SCAN+rVV10 gives Cl_O (next to 1 Cr) in CrIn2O8Sb (Cmmm, no. 65) (on 1 of 16 sublattice sites) a total magnetization of the cell of 3 μ_B and a largest single-site spin moment (m_max) of 1.995 μ_B. DFT (LDA) gives As_O in IrO6Sr4 (R-3c, no. 167) (on 1 of 24 sublattice sites) (remark: doubtful: the moment doesn't fit the electron count, so bands are partly filled on this k-mesh) a total magnetization of the cell of 1.926 μ_B and a largest single-site spin moment (m_max) of 0.484 μ_B.